Simulation summary

Task: estimate the r2SCAN+rVV10 result for MoO2Cl2 adsorbed on a full inhibitor layer of benzotriazole (bound by benzotriazole + NH2* → C6H4N3* + NH3; 3.4 per nm²), less one molecule per cell, on a-Si<sub>3</sub>N<sub>4</sub> surface bearing 4.3 NH<sub>2</sub> groups and 4.3 NH groups per nm² (1.16 nm² surface unit cell) (remark: one patch of a glass that a learned potential made; the slab has a lower form).
Answer: minimum interatomic distance between Cl of the adsorbed molecule and H of the substrate surface 2.42 Å, closest approach of the molecule's Mo to any inhibitor N atom 2.25 Å, elevation of the precursor's Mo above the highest non-hydrogen atom of the undisturbed layer -3.3 Å and sum of the Bader net atomic charges over the adsorbed molecule -0.20 e